According to HSE06 ΔSCF on r²SCAN+rVV10 geometries, an N atom (bonded to 2 H and C, and to Ga of the surface; donating an H bond to N) of intact adsorbed aniline on pristine GaN (10-10) facet (coverage 1.01 per nm²) (remark: not checked against measurements) has a ΔBE(N 1s) vs. N bonded to 2 H and C in C6H5NH2(g) of 0.52 eV.

At the RPBE//rev-vdW-DF2 level, SiI4 on Si-terminated Mo5Si3(110) (remark: the same calculation in rev-vdW-DF2 missed its lab check on binding energies) shows a ΔG of adsorption at 200 °C and a pressure of 10 Pa, harmonic adsorbate model of 0.63 eV, a ΔG of adsorption at 300 °C and a pressure of 10 Pa, harmonic adsorbate model of 0.90 eV and a ΔG of adsorption at 400 °C and a pressure of 10 Pa, harmonic adsorbate model of 1.17 eV.

According to r²SCAN with semicore states, an O atom (bonded to 1 In, 1 Ga and 1 Zn at 1.81 to 2.01 Å) in a-InGaZnO (In:Ga:Zn = 4:2:3) (defect-free, quenched sample 1) (remark: such values missed their lab check; a learned potential made the glass) has a ¹⁷O C_Q of 5.72 MHz.

According to r²SCAN+rVV10, antipolar orthorhombic (Pbca) ZrO2 with N on 3.12% of the anion sites and compensating vacancies on 1.56% of the O sites (stress-free, Zr32O61N2 cell) (remark: not checked against measurements) has an energy relative to the polar o-phase (Pca2_1) of -10.5 meV per formula unit.